First-principles data

Calculations on an H atom (neighbours Ga at 1.68 Å (which has 3 O), Ga at 1.98 Å (3 O); nearest O at 2.64 and 2.79 Å) at an O vacancy holding one H (charge 0; as H on metal; the missing O was bonded to 1 In and 2 Ga; nearest metals Ga at 1.8 Å, Ga at 2.2 Å, In at 2.4 Å, In at 3.2 Å and In at 3.7 Å) in amorphous phase of InGaZnO₄ (3 K/ps quench) with LAK on r2SCAN geometries (remark: not checked against measurements; a learned potential made the glass; it may ionize in a larger cell; this form is never the stable one in HSE06) yield a one-third of the trace of the ¹H hyperfine tensor of 8.0 MHz, a ¹H hyperfine interaction along the principal axis of weakest coupling of 6.7 MHz, a principal ¹H hyperfine coupling constant of intermediate magnitude of 7.0 MHz and a largest-magnitude principal value of the ¹H hyperfine tensor of 10.3 MHz. With HSE06 on r2SCAN geometries, we obtain for an H atom (nearest O at 0.982 and 2.42 Å; its O has Ga at 1.92 Å (which has 3 O), In at 2.13 Å (6 O)) at an O vacancy with one H 3.1 Å away (charge 0; as a hydroxyl; the missing O was bonded to 1 In and 2 Ga; the metals nearest to the vacant site are Ga at 1.5 Å, Ga at 1.5 Å, Ga at 3.0 Å, In at 3.0 Å and In at 3.4 Å) in In-Ga-O in the amorphous phase (In:Ga at. ratio 1:5) (remark: not checked against measurements; a learned potential made the glass; this form is never the stable one in HSE06) a one-third of the trace of the ¹H hyperfine tensor of -26.1 MHz, a ¹H hyperfine interaction along the principal axis of weakest coupling of 17.5 MHz, a principal ¹H hyperfine coupling constant of intermediate magnitude of -44.6 MHz and a largest-magnitude principal value of the ¹H hyperfine tensor of -51.3 MHz. With DFT (r2SCAN), we obtain for an H that isn't a hydroxyl's at an O vacancy holding one H (charge 0; with one electron trapped on metals) in amorphous In-Ga-Zn oxide (In:Ga:Zn = 2:3:1) (remark: not checked against measurements; a learned potential made the glass; such forms are almost never the stable ones; some sites may ionize in a larger cell; some sites aren't minima in HSE06; some sites have a separate and much higher structure than the next lower charge's) a ⟨a_iso(¹H)⟩ over 22 sites of 75 MHz, a lowest isotropic hyperfine constant of ¹H across 22 sites of 5.0 MHz, an isotropic part of the ¹H hyperfine tensor (highest value among 22 sites) of 368 MHz, a 1σ scatter of the ¹H Fermi contact coupling over 22 sites of 96 MHz, a ¹H isotropic hfc, mean over 5 sites where it bonds to 1 Ga of 29 MHz and a ¹H isotropic hfc, mean over 3 sites where it bonds to 2 In of 165 MHz. With LAK on r2SCAN geometries, we obtain for an H atom (neighbours Ga at 1.57 Å (which has 3 O), Ga at 1.99 Å (4 O); nearest O at 2.46 and 2.49 Å) at an O vacancy with one H 2.4 Å away (charge 0; as H on metal; the missing O was bonded to 1 In and 2 Ga; the metals nearest to the vacant site are In at 1.8 Å, In at 2.4 Å, Ga at 2.6 Å, Zn at 3.0 Å and Ga at 3.5 Å) in amorphous InGaZnO_x (In/Ga/Zn molar ratio 2/1/1) (remark: not checked against measurements; a learned potential made the glass; this form is never the stable one in HSE06) a one-third of the trace of the ¹H hyperfine tensor of 45.7 MHz, a ¹H hyperfine interaction along the principal axis of weakest coupling of 41.9 MHz, a principal ¹H hyperfine coupling constant of intermediate magnitude of 43.4 MHz and a largest-magnitude principal value of the ¹H hyperfine tensor of 51.9 MHz. Calculations on an H atom (neighbours Ga at 1.69 Å (which has 4 O), In at 1.91 Å (3 O); nearest O at 2.60 and 2.64 Å) at an O vacancy holding one H (charge 0; as H on metal; the missing O was bonded to 2 In and 1 Zn; nearest metals Zn at 1.9 Å, In at 1.9 Å, In at 2.9 Å, In at 2.9 Å and Ga at 3.2 Å) in amorphous In-Ga-Zn oxide (In:Ga:Zn = 4:2:3) with DFT (r2SCAN) (remark: not checked against measurements; a learned potential made the glass; this form is never the stable one in HSE06) yield a one-third of the trace of the ¹H hyperfine tensor of 153 MHz, a ¹H hyperfine interaction along the principal axis of weakest coupling of 147 MHz, a principal ¹H hyperfine coupling constant of intermediate magnitude of 149 MHz and a largest-magnitude principal value of the ¹H hyperfine tensor of 162 MHz. Calculations on an H atom (neighbours Zn at 1.59 Å (which has 3 O), In at 1.86 Å (4 O); nearest O at 2.27 and 2.51 Å) at an O vacancy with one H 2.9 Å away (charge 0; as H on metal; the missing O was bonded to 3 In and 1 Zn; the metals nearest to the vacant site are In at 2.1 Å, In at 2.2 Å, Zn at 2.3 Å, In at 2.3 Å and In at 3.6 Å) in amorphous InGaZnO_x (In/Ga/Zn molar ratio 4/1/1) with DFT (r2SCAN) (remark: not checked against measurements; a learned potential made the glass; it may ionize in a larger cell; this form is never the stable one in HSE06) yield a one-third of the trace of the ¹H hyperfine tensor of 31 MHz, a ¹H hyperfine interaction along the principal axis of weakest coupling of 29.9 MHz, a principal ¹H hyperfine coupling constant of intermediate magnitude of 30.2 MHz and a largest-magnitude principal value of the ¹H hyperfine tensor of 32.8 MHz. Calculations on an H atom (no metal; nearest O at 2.62 and 2.70 Å; H at 0.746 Å) at an O vacancy with two H 2.3 and 2.4 Å away (charge +1; as H2; the missing O was bonded to 3 Ga; the metals nearest to the vacant site are Ga at 1.7 Å, Ga at 2.6 Å, Ga at 2.8 Å, Ga at 2.9 Å and Ga at 3.4 Å) in Ga-Zn-O in the amorphous phase (Ga:Zn at. ratio 5:1) with HSE06 on r2SCAN geometries (remark: not checked against measurements; a learned potential made the glass; this form is never the stable one in HSE06) yield a one-third of the trace of the ¹H hyperfine tensor of 10.2 MHz, a ¹H hyperfine interaction along the principal axis of weakest coupling of 8.3 MHz, a principal ¹H hyperfine coupling constant of intermediate magnitude of 8.9 MHz and a largest-magnitude principal value of the ¹H hyperfine tensor of 13.4 MHz.